First-principles data

## rhombohedral yttrium oxychloride, S on the Cl site, substitution level 1/8
r2SCAN+D3(BJ)-ATM results
remark: doubtful: differences from other cells or methods may come from unequal k-meshes, smearings or other settings
highest spin moment of any atom: 0.716 Bohr magnetons